Computed values

1. monoclinic YHSeS (Pm, monoclinic): rVV10 electron effective mass 1.09 electron masses
2. orthorhombic MoLaN3 (Pmc2_1, orthorhombic): GGA-PBEsol (remark: doubtful: it relaxed to a cell whose proportions differ from the given one's by over 8%) electron effective mass 0.40 electron masses
3. CTAS (Ca3Al3Si2TaO14): r²SCAN (remark: doubtful) electron effective mass 2.23 electron masses
4. tetragonal Mg2SiSe4 (I-42m, tetragonal): HSE electron effective mass 0.24 electron masses
5. rhombohedral YAsO3 (R3m, rhombohedral): GGA-PBEsol electron effective mass 0.93 electron masses
6. rhombohedral Sn2Cs2O3 (R-3m, rhombohedral): HSE electron effective mass 0.33 electron masses
7. cubic CdPb2TeO6 (Fm-3m, cubic): GGA-PBEsol electron effective mass 0.33 electron masses
8. monoclinic VCu2LiSe2S2 (P2, monoclinic): r²SCAN (remark: doubtful) electron effective mass 2.83 electron masses
9. rhombohedral Al2In3P4As (R3m, rhombohedral): GGA-PBEsol electron effective mass 0.09 electron masses
10. tetragonal AlGa2In2N5 (I-4m2, tetragonal): HSE electron effective mass 0.17 electron masses
11. monoclinic Pb2CaSrTeSe3 (Pm, monoclinic): GGA-PBEsol electron effective mass 0.20 electron masses
12. orthorhombic MgCd2SeTe2 (Imm2, orthorhombic): GGA-PBEsol electron effective mass 0.09 electron masses
13. cubic GaB3N4 (P-43m, cubic): r²SCAN electron effective mass 0.48 electron masses
14. rhombohedral GaIn2P3 (R3, rhombohedral): SCAN electron effective mass 0.10 electron masses
15. monoclinic La4S2TeSeH4 (C2/m, monoclinic): r²SCAN electron effective mass 0.42 electron masses
16. rhombohedral AuCs3SeS (R3c, rhombohedral): GGA-PBEsol electron effective mass 0.45 electron masses